cubic Cu₇P (Fm-3m), neutral Cu vacancy (V_Cu) (next to 10 Cu and 2 P), 32-site supercell, μ_P at the P-rich limit
functional: WC
remark: doubtful: it includes the strain energy of another functional's geometry
defect formation energy: 0.68 eV

GaAlPSb (P2/m), neutral P-on-Sb antisite, 32-atom cell, from the pure elements
functional: r2SCAN
defect formation energy: -0.93 eV

CaTaPd6 (P4/mmm), neutral H interstitial, 32-atom cell, from the pure elements
functional: r2SCAN
remark: doubtful
defect formation energy: -0.12 eV

orthorhombic YWN₃ (Pmc2₁), neutral N interstitial (Nᵢ), 30-atom cell, chemical potentials of the pure elements
functional: PET-OMat-S (machine-learned potential)
defect formation energy: 2.66 eV

tetragonal La₂Ir₄Sn₃Sb (P-4m2), neutral Sn vacancy (V_Sn) (4-fold site), 30-atom cell, chemical potentials of the pure elements
functional: r2SCAN
defect formation energy: 2.14 eV

In5As3S3 (Pm), neutral S vacancy (2-fold site), 33-atom cell, from the pure elements
functional: r2SCAN
defect formation energy: 1.30 eV

monoclinic Ti₁₀CuSb₅ (C2), neutral H interstitial (Hᵢ), 32-atom cell, chemical potentials of the pure elements
functional: r2SCAN+D3(BJ)-ATM
defect formation energy: -0.39 eV

tetragonal InAl₃P₂As₂ (P-4m2), neutral antisite As on the Al sublattice (As_Al) (next to 2 As and 2 P), 32-atom cell, chemical potentials of the pure elements
functional: PBEsol
defect formation energy: 2.34 eV

monoclinic Sn₄S₃Se₃Te₂ (Pm), neutral antisite Sn on the Te sublattice (Sn_Te) (site 2 of 2), 24-atom cell, chemical potentials of the pure elements
functional: HSE06+D3(BJ)
remark: doubtful: it includes the strain energy of another functional's geometry
defect formation energy: 0.35 eV

monoclinic LaZnHfAs₃ (P2₁/m), neutral antisite Zn on the As sublattice (Zn_As) (next to 1 Hf, 2 La and 3 Zn), 24-atom cell, chemical potentials of the pure elements
functional: optB88-vdW
remark: doubtful: it includes the strain energy of another functional's geometry
defect formation energy: 1.79 eV

tetragonal La₅Ag₂Zn (I4/mcm), neutral Ag vacancy (V_Ag), 32-atom cell, chemical potentials of the pure elements
functional: r2SCAN+SOC
defect formation energy: 1.10 eV

Cd3Hg3S5Te (P3m1), neutral Cd-on-Hg antisite (site 1 of 3), 36-atom cell, from the pure elements
functional: PBEsol
defect formation energy: -0.86 eV

hexagonal Ca₂NI (P6₃/mmc), neutral Ca vacancy (V_Ca), 32-atom cell, chemical potentials of the pure elements
functional: LDA
remark: doubtful: it includes the strain energy of another functional's geometry
defect formation energy: 5.78 eV

triclinic In₃Ga₃AlAs₇ (P1), neutral antisite Al on the As sublattice (Al_As) (site 5 of 7), 28-atom cell, chemical potentials of the pure elements
functional: PBEsol
defect formation energy: 2.31 eV

tetragonal CaMg₂Cu₄ (I4/mmm), neutral Cu vacancy (V_Cu), 28-atom cell, chemical potentials of the pure elements
functional: r2SCAN+D3(BJ)-ATM
defect formation energy: 0.68 eV

monoclinic In₅Al₂As₆Sb (Cm), neutral H interstitial (Hᵢ), 28-atom cell, chemical potentials of the pure elements
functional: LDA
remark: doubtful: it includes the strain energy of another functional's geometry
defect formation energy: 1.22 eV